DFT results

r2SCAN+rVV10 gives a substitutional lead impurity at the manganese site (Pb$_{\mathrm{Mn}}$) in CsMnTe$_{2}$ [#2] (1 in 8) (remark: doubtful: it includes the strain energy of another functional's geometry) a substitution energy E$_{sub}$ of 1.15 eV.
r²SCAN gives Ir substituting for Lu in Lu2Si2O7 [C2/m] (1 in 6) a substitution energy E$_{sub}$ of 9.81 eV.
r²SCAN gives a substitutional tin impurity at the cobalt site (Sn$_{\mathrm{Co}}$) in Co$_{8}$PdS$_{8}$ [#139] (1 in 16) a substitution energy E$_{sub}$ of 3.24 eV.
SCAN gives Si substituting for In (site 2 of 3) in In3Al2PSb4 [Cm] (1 in 9) (remark: doubtful: it includes the strain energy of another functional's geometry) a substitution energy E$_{sub}$ of 1.27 eV.